First-principles data

Calculations on a freestanding (001)-oriented ZrO<sub>2</sub> thin film 6 cation layers thick, cut from the ferroelectric orthorhombic Pca2_1 phase (polar axis c, 1×2 cell, with 2 × (OH⁻ added on the positive face and H⁺ added on the negative face), doped with 1 Zn for Zr and 1 O vacancy per 53 Å² cell, dopants in the outermost cation layer at the polarization's positive face) with PBEsol on r2SCAN+rVV10 geometries (remark: the same calculation in r2SCAN+rVV10 missed its lab check; the doped film is only metastable; the doped film is only metastable with the dopants in the middle; includes a rearrangement of a face with the dopants in the middle) yield a segregation energy relative to the film midplane, with E<sub>seg</sub> < 0 meaning segregation is favourable of -0.265 eV per Zn.